We ran DD-RSH-CAM on the point defect Y(Zn) in ordered ZnSe0.25S0.75 (No. 215) (an ordered alloy) and found that its distance from the Y atom to its nearest neighbour, S (charge +1) is 2.56 Å, its displacement of the Y atom from the lattice site (charge +1) is 0.09 Å, its distance from the Y atom to its nearest neighbour, S (charge 0) is 2.57 Å, its displacement of the Y atom from the lattice site (charge 0) is 0.36 Å, its distance from the Y atom to its nearest neighbour, S (charge -1) is 2.58 Å and its displacement of the Y atom from the lattice site (charge -1) is 0.25 Å.